Crystal, Symmetry, Theory, Remark, Formation energy [eV per atom]
MgHf12In3, P4/mmm, HSE06, -, -0.07
PtPdZr2Ge2, Pmc2_1, optB88-vdW, doubtful: it includes the strain energy of another functional's geometry, -0.92